{"compound": "Si(100) 2×1 with both atoms of every dimer bearing one Cl", "system": "etch step (*Si)2(*SiCl)SiCl + Cl(g) → (*Si)2SiCl2 + *SiCl• (Cl• breaking the Si-Si dimer bond; biaxially strained by +2%), 1.23 nm² cell", "method": "r2SCAN+rVV10", "remark": "this method missed its lab check on barriers; no saddle was found; semilocal DFT tends to lower or remove radicals' barriers; the barrier from the intact adsorbed state is unknown", "reaction barrier with respect to the path's starting point [eV]": 0.00}
{"compound": "pristine Cu(100)", "system": "ordered monolayer of the amine C6H7N (R-NH2 → RNH2*, R = phenyl)", "method": "rev-vdW-DF2", "remark": "this kind of calculation missed its lab check; at one density or more, not every molecule is bonded to the surface", "packing density with the lowest energy per molecule among 3.94, 4.51 and 5.26 [molecules/nm²]": 3.94}